First-principles data

At the rev-vdW-DF2//r2SCAN+rVV10 level, the reaction N-H* + SiMe2(NMe2)2 → N-SiMe2(NMe2)* + HNMe2 (SiMe2(NMe2)2 = bis(dimethylamino)dimethylsilane) on a-Si$_3$N$_4$ with 4.3 NH$_2$/nm² and 4.3 NH/nm² (1.16 nm² cell) (remark: r2SCAN+rVV10 missed its lab check on barriers; its edge-sharing tetrahedra may be unusually reactive; one patch of a glass that a learned potential made; the slab has a lower form) shows an activation barrier (from the adsorbed state) of 1.38 eV and a transition-state energy (relative to the separated reactants) of 0.72 eV.
According to ωB97M-V//r2SCAN+rVV10, the reaction O-Hf(C5H5)(NMe2)2* + H → O-Hf(C5H5)(NMe2)(NMeCH2)* + H2 (hydrogen abstraction by a radical; following O-H* + HfCp(NMe2)3 → O-Hf(C5H5)(NMe2)2* + HNMe2; the grafted Hf is bonded to one O of the surface) on silanol-terminated SiO$_2$(101) in the α-cristobalite structure, α$_{OH}$ = 4.9 OH/nm² (single silanols only) (1.63 nm² cell) (remark: not checked against measurements) has an activation barrier (from the adsorbed state) of 0.07 eV, a transition-state energy (relative to the separated reactants) of 0.24 eV, a reverse barrier (from the adsorbed products) of 0.81 eV and an overall barrier (largest rise from any state to a later one, desorption included) of 0.24 eV.